Relaxed structures from a DFT study of these cases, among others:
- the reaction HCl(g) → HCl(surface, split or whole) on initially bare diamond(100), with symmetric dimers (2×1), after adsorbing 1.0 HCl per nm²
- the removal of one surface atom as CCl(g) on initially bare diamond(100), with symmetric dimers (2×1), after adsorbing 1.0 HCl per nm²
- the removal of one surface atom as C(g) on bare diamond(100), with symmetric dimers (2×1)
- the reaction HCl(g) → HCl(surface, split or whole) on initially bare diamond(100), with symmetric dimers (2×1), after adsorbing 4.0 HCl per nm²
- the removal of one surface atom as CCl(g) on initially bare diamond(100), with symmetric dimers (2×1), after adsorbing 4.0 HCl per nm²
- the removal of one surface atom as CCl2(g) on initially bare diamond(100), with symmetric dimers (2×1), after adsorbing 4.0 HCl per nm²
- the reaction HCl(g) → HCl(surface, split or whole) on initially bare diamond(100), with symmetric dimers (2×1), after adsorbing 7.9 HCl per nm²
- the removal of one surface atom as CCl(g) on initially bare diamond(100), with symmetric dimers (2×1), after adsorbing 7.9 HCl per nm²

They can include metastable forms and reference structures, such as a clean host or a free molecule. Learned potentials proposed many of the starting structures, and made any amorphous part.

The surface at one coverage (C128ClH17), relaxed in r2SCAN+rVV10 with the first 64 atoms held:
146
Lattice="10.0616 0 0 0 10.0616 0 0 0 27" pbc="T T F"
H 0.001 0.067 2
H 2.516 0.067 2
H 5.032 0.066 2
H 7.547 0.067 2
H 0.001 2.549 2.038
H 2.516 2.549 2.038
H 5.032 2.549 2.038
H 7.547 2.549 2.038
H 0 5.096 2.001
H 2.516 5.096 2.001
H 5.031 5.096 2.001
H 7.546 5.096 2.001
H 0 7.579 2.038
H 2.516 7.579 2.038
H 5.031 7.579 2.038
H 7.546 7.579 2.038
C 0.001 0.481 3.013
C 2.516 0.481 3.013
C 5.032 0.481 3.013
C 7.547 0.481 3.013
C 0.001 2.103 3.038
C 2.516 2.103 3.038
C 5.032 2.103 3.038
C 7.547 2.103 3.038
C 0.001 5.511 3.013
C 2.516 5.511 3.014
C 5.031 5.511 3.014
C 7.547 5.511 3.014
C 0 7.133 3.038
C 2.516 7.133 3.038
C 5.031 7.133 3.038
C 7.547 7.133 3.038
C 1.258 0.115 3.818
C 3.774 0.115 3.818
C 6.289 0.115 3.818
C 8.805 0.115 3.818
C 1.258 5.146 3.818
C 3.774 5.146 3.818
C 6.289 5.146 3.818
C 8.804 5.146 3.818
C 1.258 2.451 3.853
C 3.774 2.451 3.853
C 6.289 2.451 3.853
C 8.805 2.451 3.853
C 1.258 7.481 3.852
C 3.774 7.481 3.853
C 6.289 7.481 3.853
C 8.804 7.481 3.853
C 1.258 3.819 4.641
C 3.774 3.819 4.641
C 6.289 3.819 4.641
C 8.804 3.819 4.641
C 1.258 8.85 4.641
C 3.774 8.85 4.641
C 6.289 8.85 4.641
C 8.804 8.85 4.641
C 1.258 1.255 4.829
C 3.774 1.255 4.829
C 6.289 1.255 4.829
C 8.805 1.255 4.829
C 1.258 6.286 4.829
C 3.774 6.286 4.83
C 6.289 6.286 4.83
C 8.804 6.286 4.83
C 0 3.821 5.565
C 2.516 3.82 5.564
C 5.032 3.821 5.565
C 7.547 3.821 5.566
C 0.003 8.85 5.569
C 5.029 8.85 5.569
C 2.516 8.851 5.563
C 7.547 8.851 5.565
C 0 1.258 5.68
C 2.516 1.258 5.679
C 5.032 1.258 5.68
C 7.547 1.258 5.681
C 0.002 6.29 5.684
C 2.516 6.289 5.679
C 5.029 6.29 5.685
C 7.547 6.289 5.681
C 0 2.564 6.439
C 2.516 2.563 6.438
C 5.032 2.564 6.439
C 7.547 2.564 6.44
C 2.516 7.594 6.437
C 7.547 7.595 6.439
C 0.01 7.593 6.453
C 5.022 7.593 6.453
C 0.001 0.014 6.596
C 2.516 0.015 6.592
C 5.031 0.014 6.596
C 7.547 0.014 6.597
C 0.001 5.044 6.597
C 2.516 5.043 6.592
C 5.031 5.044 6.597
C 7.547 5.045 6.599
C 1.258 2.564 7.276
C 3.774 2.564 7.276
C 6.289 2.566 7.278
C 8.805 2.566 7.278
C 1.285 7.598 7.297
C 3.747 7.598 7.297
C 6.289 7.597 7.279
C 8.805 7.597 7.279
C 1.259 0.014 7.529
C 3.773 0.014 7.529
C 6.289 0.014 7.537
C 8.805 0.014 7.537
C 1.26 5.044 7.532
C 3.772 5.044 7.532
C 6.288 5.045 7.539
C 8.805 5.045 7.539
C 1.258 1.373 8.321
C 3.774 1.373 8.321
C 6.289 1.374 8.325
C 8.804 1.374 8.325
C 1.259 3.71 8.349
C 3.773 3.71 8.349
C 1.271 6.408 8.313
C 3.76 6.408 8.313
C 6.287 6.406 8.326
C 8.806 6.406 8.326
C 1.274 8.742 8.339
C 3.758 8.742 8.339
C 6.288 8.743 8.349
C 8.806 8.743 8.349
C 6.288 3.711 8.351
C 8.805 3.711 8.351
C 0.001 1.837 9.012
C 2.516 1.834 9.014
C 5.031 1.837 9.012
C 7.547 1.838 9.013
C 0.002 3.233 9.028
C 2.516 3.227 9.019
C 5.03 3.233 9.028
C 7.547 3.234 9.029
C 0.01 6.877 8.999
C 5.022 6.877 8.999
C 7.547 6.87 9.016
C 0.01 8.265 9.013
C 5.022 8.265 9.013
C 7.547 8.267 9.031
C 2.516 6.767 9.129
C 2.516 8.384 9.156
H 2.516 8.781 10.169
Cl 2.516 6.017 10.746

The surface at one coverage (C128Cl4H20), relaxed in r2SCAN+rVV10 with the first 64 atoms held:
152
Lattice="10.0616 0 0 0 10.0616 0 0 0 27" pbc="T T F"
H 0.001 0.067 2
H 2.516 0.067 2
H 5.032 0.066 2
H 7.547 0.067 2
H 0.001 2.549 2.038
H 2.516 2.549 2.038
H 5.032 2.549 2.038
H 7.547 2.549 2.038
H 0 5.096 2.001
H 2.516 5.096 2.001
H 5.031 5.096 2.001
H 7.546 5.096 2.001
H 0 7.579 2.038
H 2.516 7.579 2.038
H 5.031 7.579 2.038
H 7.546 7.579 2.038
C 0.001 0.481 3.013
C 2.516 0.481 3.013
C 5.032 0.481 3.013
C 7.547 0.481 3.013
C 0.001 2.103 3.038
C 2.516 2.103 3.038
C 5.032 2.103 3.038
C 7.547 2.103 3.038
C 0.001 5.511 3.013
C 2.516 5.511 3.014
C 5.031 5.511 3.014
C 7.547 5.511 3.014
C 0 7.133 3.038
C 2.516 7.133 3.038
C 5.031 7.133 3.038
C 7.547 7.133 3.038
C 1.258 0.115 3.818
C 3.774 0.115 3.818
C 6.289 0.115 3.818
C 8.805 0.115 3.818
C 1.258 5.146 3.818
C 3.774 5.146 3.818
C 6.289 5.146 3.818
C 8.804 5.146 3.818
C 1.258 2.451 3.853
C 3.774 2.451 3.853
C 6.289 2.451 3.853
C 8.805 2.451 3.853
C 1.258 7.481 3.852
C 3.774 7.481 3.853
C 6.289 7.481 3.853
C 8.804 7.481 3.853
C 1.258 3.819 4.641
C 3.774 3.819 4.641
C 6.289 3.819 4.641
C 8.804 3.819 4.641
C 1.258 8.85 4.641
C 3.774 8.85 4.641
C 6.289 8.85 4.641
C 8.804 8.85 4.641
C 1.258 1.255 4.829
C 3.774 1.255 4.829
C 6.289 1.255 4.829
C 8.805 1.255 4.829
C 1.258 6.286 4.829
C 3.774 6.286 4.83
C 6.289 6.286 4.83
C 8.804 6.286 4.83
C 0 3.817 5.572
C 2.516 3.82 5.561
C 5.031 3.816 5.572
C 7.547 3.82 5.561
C 2.516 8.847 5.572
C 7.547 8.847 5.572
C 0.001 8.851 5.561
C 5.031 8.851 5.561
C 0.001 1.261 5.685
C 2.516 1.258 5.676
C 5.032 1.261 5.685
C 7.547 1.258 5.677
C 0 6.289 5.677
C 2.516 6.292 5.685
C 5.031 6.289 5.677
C 7.547 6.292 5.685
C 2.516 2.564 6.433
C 7.547 2.564 6.433
C 0.001 7.595 6.433
C 5.031 7.595 6.433
C 0.001 2.56 6.463
C 5.031 2.56 6.463
C 2.516 7.591 6.463
C 7.547 7.591 6.463
C 0.001 0.014 6.588
C 2.516 0.012 6.588
C 5.031 0.014 6.588
C 7.547 0.012 6.588
C 0 5.043 6.589
C 2.516 5.045 6.589
C 5.031 5.043 6.589
C 7.547 5.045 6.589
C 1.285 2.565 7.294
C 3.747 2.565 7.295
C 6.316 2.565 7.295
C 8.778 2.565 7.295
C 1.232 7.596 7.294
C 3.8 7.596 7.294
C 6.262 7.596 7.294
C 8.831 7.596 7.294
C 1.259 0.013 7.522
C 3.773 0.013 7.522
C 6.29 0.013 7.522
C 8.803 0.013 7.522
C 1.257 5.044 7.523
C 3.775 5.044 7.523
C 6.288 5.044 7.523
C 8.805 5.044 7.523
C 1.27 1.376 8.309
C 3.762 1.376 8.308
C 6.3 1.376 8.309
C 8.793 1.376 8.308
C 1.272 3.711 8.338
C 3.76 3.711 8.338
C 6.303 3.711 8.338
C 8.79 3.711 8.338
C 1.247 6.407 8.308
C 3.785 6.407 8.309
C 6.277 6.407 8.308
C 8.816 6.407 8.309
C 1.244 8.742 8.338
C 3.788 8.742 8.338
C 6.275 8.742 8.338
C 8.819 8.742 8.338
C 0 1.848 8.985
C 5.031 1.848 8.985
C 0.001 3.224 8.987
C 5.031 3.224 8.987
C 2.516 6.879 8.985
C 7.547 6.879 8.985
C 2.516 8.255 8.987
C 7.547 8.255 8.987
C 2.516 1.734 9.125
C 7.547 1.734 9.125
C 0.001 6.765 9.125
C 5.031 6.765 9.125
C 2.516 3.351 9.158
C 7.547 3.351 9.158
C 0.001 8.382 9.157
C 5.031 8.382 9.157
H 2.516 3.752 10.17
H 7.547 3.752 10.17
H 0 8.783 10.17
H 5.031 8.783 10.17
Cl 2.516 0.976 10.744
Cl 7.547 0.976 10.744
Cl 0.001 6.007 10.744
Cl 5.031 6.007 10.744

The surface at one coverage (C128Cl8H24), relaxed in r2SCAN+rVV10 with the first 64 atoms held:
160
Lattice="10.0616 0 0 0 10.0616 0 0 0 27" pbc="T T F"
H 0.001 0.067 2
H 2.516 0.067 2
H 5.032 0.066 2
H 7.547 0.067 2
H 0.001 2.549 2.038
H 2.516 2.549 2.038
H 5.032 2.549 2.038
H 7.547 2.549 2.038
H 0 5.096 2.001
H 2.516 5.096 2.001
H 5.031 5.096 2.001
H 7.546 5.096 2.001
H 0 7.579 2.038
H 2.516 7.579 2.038
H 5.031 7.579 2.038
H 7.546 7.579 2.038
C 0.001 0.481 3.013
C 2.516 0.481 3.013
C 5.032 0.481 3.013
C 7.547 0.481 3.013
C 0.001 2.103 3.038
C 2.516 2.103 3.038
C 5.032 2.103 3.038
C 7.547 2.103 3.038
C 0.001 5.511 3.013
C 2.516 5.511 3.014
C 5.031 5.511 3.014
C 7.547 5.511 3.014
C 0 7.133 3.038
C 2.516 7.133 3.038
C 5.031 7.133 3.038
C 7.547 7.133 3.038
C 1.258 0.115 3.818
C 3.774 0.115 3.818
C 6.289 0.115 3.818
C 8.805 0.115 3.818
C 1.258 5.146 3.818
C 3.774 5.146 3.818
C 6.289 5.146 3.818
C 8.804 5.146 3.818
C 1.258 2.451 3.853
C 3.774 2.451 3.853
C 6.289 2.451 3.853
C 8.805 2.451 3.853
C 1.258 7.481 3.852
C 3.774 7.481 3.853
C 6.289 7.481 3.853
C 8.804 7.481 3.853
C 1.258 3.819 4.641
C 3.774 3.819 4.641
C 6.289 3.819 4.641
C 8.804 3.819 4.641
C 1.258 8.85 4.641
C 3.774 8.85 4.641
C 6.289 8.85 4.641
C 8.804 8.85 4.641
C 1.258 1.255 4.829
C 3.774 1.255 4.829
C 6.289 1.255 4.829
C 8.805 1.255 4.829
C 1.258 6.286 4.829
C 3.774 6.286 4.83
C 6.289 6.286 4.83
C 8.804 6.286 4.83
C 0 3.815 5.568
C 2.516 3.817 5.566
C 5.031 3.815 5.568
C 7.547 3.817 5.567
C 0.001 8.846 5.568
C 2.516 8.848 5.566
C 5.031 8.846 5.568
C 7.547 8.848 5.566
C 0.001 1.26 5.679
C 2.516 1.262 5.681
C 5.032 1.26 5.679
C 7.547 1.262 5.681
C 0 6.291 5.68
C 2.516 6.293 5.681
C 5.031 6.291 5.68
C 7.547 6.293 5.681
C 0 2.556 6.459
C 2.516 2.562 6.459
C 5.031 2.556 6.459
C 7.547 2.562 6.459
C 0 7.587 6.459
C 2.516 7.593 6.458
C 5.031 7.587 6.459
C 7.547 7.593 6.459
C 0.001 0.012 6.576
C 2.516 0.011 6.576
C 5.031 0.012 6.576
C 7.547 0.011 6.576
C 0 5.043 6.576
C 2.516 5.042 6.576
C 5.031 5.043 6.576
C 7.547 5.042 6.576
C 1.258 2.562 7.311
C 3.774 2.562 7.311
C 6.289 2.562 7.311
C 8.805 2.562 7.311
C 1.258 7.593 7.311
C 3.774 7.593 7.311
C 6.289 7.593 7.311
C 8.804 7.593 7.311
C 1.258 0.012 7.501
C 3.774 0.012 7.501
C 6.289 0.012 7.501
C 8.805 0.012 7.501
C 1.258 5.043 7.501
C 3.774 5.043 7.501
C 6.289 5.043 7.501
C 8.804 5.043 7.501
C 1.256 1.37 8.294
C 3.776 1.37 8.294
C 6.287 1.37 8.294
C 8.807 1.37 8.294
C 1.261 3.714 8.318
C 3.771 3.714 8.318
C 6.292 3.714 8.318
C 8.802 3.714 8.318
C 1.256 6.401 8.294
C 3.776 6.401 8.294
C 6.287 6.401 8.294
C 8.807 6.401 8.294
C 1.261 8.745 8.318
C 3.771 8.745 8.318
C 6.292 8.745 8.318
C 8.802 8.745 8.318
C 0.001 1.717 9.094
C 2.516 1.749 9.106
C 5.031 1.717 9.094
C 7.547 1.749 9.106
C 0 3.324 9.123
C 5.031 3.324 9.123
C 2.516 3.354 9.111
C 7.547 3.354 9.111
C 0.001 6.748 9.094
C 5.031 6.748 9.094
C 2.516 6.78 9.106
C 7.547 6.78 9.106
C 0.001 8.354 9.123
C 2.516 8.385 9.11
C 5.031 8.354 9.123
C 7.547 8.385 9.11
H 0.001 1.3 10.094
H 5.032 1.3 10.094
H 2.516 3.748 10.119
H 7.547 3.748 10.119
H 0.001 6.331 10.094
H 5.032 6.331 10.094
H 2.516 8.779 10.119
H 7.547 8.779 10.119
Cl 2.516 1.166 10.797
Cl 7.547 1.166 10.797
Cl 0 3.879 10.823
Cl 5.031 3.879 10.824
Cl 2.516 6.197 10.797
Cl 7.547 6.197 10.797
Cl 0 8.91 10.823
Cl 5.031 8.91 10.823

The surface at one coverage (C128Cl12H28), relaxed in r2SCAN+rVV10 with the first 64 atoms held:
168
Lattice="10.0616 0 0 0 10.0616 0 0 0 27" pbc="T T F"
H 0.001 0.067 2
H 2.516 0.067 2
H 5.032 0.066 2
H 7.547 0.067 2
H 0.001 2.549 2.038
H 2.516 2.549 2.038
H 5.032 2.549 2.038
H 7.547 2.549 2.038
H 0 5.096 2.001
H 2.516 5.096 2.001
H 5.031 5.096 2.001
H 7.546 5.096 2.001
H 0 7.579 2.038
H 2.516 7.579 2.038
H 5.031 7.579 2.038
H 7.546 7.579 2.038
C 0.001 0.481 3.013
C 2.516 0.481 3.013
C 5.032 0.481 3.013
C 7.547 0.481 3.013
C 0.001 2.103 3.038
C 2.516 2.103 3.038
C 5.032 2.103 3.038
C 7.547 2.103 3.038
C 0.001 5.511 3.013
C 2.516 5.511 3.014
C 5.031 5.511 3.014
C 7.547 5.511 3.014
C 0 7.133 3.038
C 2.516 7.133 3.038
C 5.031 7.133 3.038
C 7.547 7.133 3.038
C 1.258 0.115 3.818
C 3.774 0.115 3.818
C 6.289 0.115 3.818
C 8.805 0.115 3.818
C 1.258 5.146 3.818
C 3.774 5.146 3.818
C 6.289 5.146 3.818
C 8.804 5.146 3.818
C 1.258 2.451 3.853
C 3.774 2.451 3.853
C 6.289 2.451 3.853
C 8.805 2.451 3.853
C 1.258 7.481 3.852
C 3.774 7.481 3.853
C 6.289 7.481 3.853
C 8.804 7.481 3.853
C 1.258 3.819 4.641
C 3.774 3.819 4.641
C 6.289 3.819 4.641
C 8.804 3.819 4.641
C 1.258 8.85 4.641
C 3.774 8.85 4.641
C 6.289 8.85 4.641
C 8.804 8.85 4.641
C 1.258 1.255 4.829
C 3.774 1.255 4.829
C 6.289 1.255 4.829
C 8.805 1.255 4.829
C 1.258 6.286 4.829
C 3.774 6.286 4.83
C 6.289 6.286 4.83
C 8.804 6.286 4.83
C 0.001 3.806 5.5
C 2.517 3.806 5.5
C 5.033 3.805 5.501
C 7.549 3.806 5.501
C 0 8.838 5.499
C 2.515 8.836 5.502
C 5.03 8.836 5.502
C 7.544 8.836 5.501
C 0.001 1.267 5.738
C 2.516 1.267 5.741
C 5.03 1.266 5.741
C 7.546 1.266 5.738
C 0 6.297 5.738
C 2.516 6.297 5.738
C 5.032 6.296 5.74
C 7.547 6.296 5.74
C 0.003 2.628 6.499
C 2.517 2.631 6.501
C 5.032 2.627 6.502
C 7.55 2.627 6.497
C 0.003 4.954 6.53
C 2.519 4.955 6.525
C 5.036 4.953 6.529
C 7.551 4.951 6.534
C -0.001 7.66 6.495
C 2.514 7.657 6.503
C 5.03 7.656 6.502
C 7.546 7.657 6.499
C 2.513 9.983 6.532
C 5.027 9.982 6.534
C 7.541 9.984 6.531
C 10.058 9.986 6.529
C 1.258 2.971 7.305
C 3.773 2.974 7.309
C 6.294 2.962 7.302
C 8.808 2.966 7.306
C 1.262 4.601 7.348
C 3.779 4.604 7.346
C 1.253 7.998 7.306
C 3.772 8 7.31
C 6.288 7.994 7.308
C 8.806 7.998 7.299
C 8.797 9.63 7.347
C 6.295 4.587 7.356
C 8.812 4.589 7.356
C 1.254 9.621 7.35
C 3.768 9.619 7.357
C 6.281 9.619 7.358
H 1.255 2.544 8.306
H 6.302 2.528 8.298
H 8.807 2.538 8.31
H 3.769 2.551 8.312
H 1.248 7.573 8.31
H 3.772 7.574 8.315
H 6.289 7.563 8.309
H 8.815 7.563 8.294
C 3.788 5.133 8.741
C 1.258 0.038 8.761
C 6.259 0.041 8.774
C 3.759 0.056 8.771
C 8.787 0.051 8.76
C 1.267 5.108 8.752
C 6.311 5.069 8.771
C 8.814 5.062 8.774
C 5.023 0.239 9.415
C 7.542 0.214 9.448
C 10.031 0.186 9.436
C 2.493 0.256 9.4
C 7.557 5.214 9.418
C 0.03 5.264 9.437
C 2.532 5.318 9.404
C 5.029 5.308 9.418
Cl 5.215 2.626 10.526
Cl 7.927 7.544 10.547
Cl 2.058 2.572 10.716
C 7.561 0.445 10.848
C 10.009 0.386 10.834
C 2.438 0.788 10.805
C 5.037 0.841 10.797
C 2.538 5.634 10.8
C 5.004 5.719 10.78
C 7.595 5.758 10.816
C 0.08 5.445 10.866
C 3.785 5.95 11.407
C 8.793 0.482 11.508
C 1.305 5.464 11.51
C 1.226 0.285 11.587
C 3.742 0.546 11.56
C 6.291 0.531 11.636
C 8.835 5.275 11.613
C 6.258 5.771 11.61
Cl 8.73 3.481 11.814
H 3.761 9.536 11.774
Cl 1.418 8.592 11.998
H 6.267 6.678 12.2
H 6.377 1.302 12.399
H 1.183 0.804 12.54
Cl 6.034 9.082 12.617
Cl 6.093 4.507 12.92
Cl 3.825 6.675 12.97
Cl 1.424 4.933 13.147
Cl 8.818 0.583 13.235
Cl 3.72 1.351 13.153
Cl 8.787 6.149 13.174

The surface at one coverage (C128Cl16H32, net moment 2 μB), relaxed in r2SCAN+rVV10 with the first 64 atoms held:
176
Lattice="10.0616 0 0 0 10.0616 0 0 0 27" pbc="T T F"
H 0.001 0.067 2
H 2.516 0.067 2
H 5.032 0.066 2
H 7.547 0.067 2
H 0.001 2.549 2.038
H 2.516 2.549 2.038
H 5.032 2.549 2.038
H 7.547 2.549 2.038
H 0 5.096 2.001
H 2.516 5.096 2.001
H 5.031 5.096 2.001
H 7.546 5.096 2.001
H 0 7.579 2.038
H 2.516 7.579 2.038
H 5.031 7.579 2.038
H 7.546 7.579 2.038
C 0.001 0.481 3.013
C 2.516 0.481 3.013
C 5.032 0.481 3.013
C 7.547 0.481 3.013
C 0.001 2.103 3.038
C 2.516 2.103 3.038
C 5.032 2.103 3.038
C 7.547 2.103 3.038
C 0.001 5.511 3.013
C 2.516 5.511 3.014
C 5.031 5.511 3.014
C 7.547 5.511 3.014
C 0 7.133 3.038
C 2.516 7.133 3.038
C 5.031 7.133 3.038
C 7.547 7.133 3.038
C 1.258 0.115 3.818
C 3.774 0.115 3.818
C 6.289 0.115 3.818
C 8.805 0.115 3.818
C 1.258 5.146 3.818
C 3.774 5.146 3.818
C 6.289 5.146 3.818
C 8.804 5.146 3.818
C 1.258 2.451 3.853
C 3.774 2.451 3.853
C 6.289 2.451 3.853
C 8.805 2.451 3.853
C 1.258 7.481 3.852
C 3.774 7.481 3.853
C 6.289 7.481 3.853
C 8.804 7.481 3.853
C 1.258 3.819 4.641
C 3.774 3.819 4.641
C 6.289 3.819 4.641
C 8.804 3.819 4.641
C 1.258 8.85 4.641
C 3.774 8.85 4.641
C 6.289 8.85 4.641
C 8.804 8.85 4.641
C 1.258 1.255 4.829
C 3.774 1.255 4.829
C 6.289 1.255 4.829
C 8.805 1.255 4.829
C 1.258 6.286 4.829
C 3.774 6.286 4.83
C 6.289 6.286 4.83
C 8.804 6.286 4.83
C -0.001 3.806 5.503
C 2.519 3.806 5.503
C 5.03 3.807 5.504
C 7.549 3.806 5.501
C -0.001 8.837 5.495
C 2.516 8.835 5.497
C 5.034 8.836 5.502
C 7.543 8.837 5.502
C 0 1.265 5.737
C 2.517 1.265 5.737
C 5.031 1.266 5.742
C 7.546 1.265 5.74
C 0 6.298 5.74
C 2.515 6.298 5.739
C 5.031 6.298 5.741
C 7.547 6.298 5.739
C 0 2.626 6.499
C 2.518 2.626 6.502
C 5.031 2.629 6.504
C 7.547 2.626 6.5
C 0.001 4.954 6.538
C 2.52 4.957 6.534
C 5.031 4.958 6.537
C 7.551 4.955 6.531
C -0.001 7.661 6.492
C 2.514 7.657 6.498
C 5.032 7.658 6.502
C 7.545 7.658 6.5
C 2.516 9.98 6.519
C 5.033 9.982 6.533
C 7.543 9.984 6.536
C 10.06 9.983 6.523
C 1.258 2.965 7.301
C 3.774 2.973 7.314
C 6.29 2.966 7.307
C 8.804 2.962 7.308
C 1.267 4.587 7.347
C 6.298 4.596 7.343
C 1.252 7.998 7.299
C 3.772 7.996 7.306
C 6.288 7.995 7.311
C 8.805 7.996 7.3
C 1.261 9.627 7.341
C 3.77 9.618 7.34
C 8.803 9.624 7.344
C 3.772 4.603 7.367
C 8.802 4.592 7.361
C 6.287 9.626 7.372
H 1.252 2.54 8.304
H 3.779 2.543 8.316
H 6.291 2.537 8.31
H 8.804 2.526 8.308
H 1.242 7.569 8.296
H 3.772 7.572 8.311
H 6.289 7.561 8.312
H 8.812 7.567 8.302
C 1.259 0.103 8.728
C 3.77 0.072 8.73
C 6.279 0.023 8.808
C 8.805 0.023 8.756
C 1.275 5.029 8.765
C 3.777 5.044 8.82
C 6.302 5.05 8.756
C 8.805 5.011 8.806
C 2.523 0.428 9.322
C 10.055 0.12 9.439
C 7.569 0.221 9.448
C 2.485 5.267 9.446
C 7.524 5.255 9.43
C 4.997 0.125 9.47
C 0.009 5.035 9.464
C 5.037 5.056 9.453
C 2.64 1.087 10.582
Cl 2.067 7.739 10.551
C 10.016 0.148 10.848
C 7.671 0.584 10.811
C 2.334 5.906 10.811
C 4.817 0.208 10.887
C 5.235 4.819 10.927
C 0.117 4.957 10.9
C 7.499 5.801 10.853
Cl 8.409 7.353 10.87
Cl 1.643 2.424 10.965
Cl 6.024 3.177 11.009
Cl 5.327 7.441 11.044
H 6.815 0.932 11.349
C 3.675 0.74 11.446
H 9.408 4.444 11.448
H 3.232 5.948 11.406
H 0.85 9.998 11.412
C 8.842 0.423 11.524
H 4.333 4.674 11.507
H 8.034 5.156 11.535
C 6.128 5.92 11.521
C 1.181 5.394 11.585
H 5.562 9.898 11.569
C 3.474 0.867 12.93
C 8.863 0.565 13.03
C 1.196 5.409 13.093
C 6.194 5.932 13.106
H 2.44 1.111 13.167
Cl 9.548 2.149 13.499
Cl 4.466 2.122 13.729
Cl 2.233 4.111 13.745
Cl 1.794 6.976 13.71
Cl 7.161 7.268 13.737
Cl 9.877 9.347 13.746
Cl 3.837 9.372 13.721
Cl 7.246 0.482 13.756
Cl 6.816 4.392 13.767
Cl 9.654 5.209 13.795
Cl 4.577 6.137 13.756
